Task: estimate the rev-vdW-DF2 result for EtCpH* → EtCp* + H* on the Ru(0001) surface (EtCpH: 1-ethylcyclopentadiene) (remark: not checked against measurements).
Answer: reaction energy (each species adsorbed separately) -0.73 eV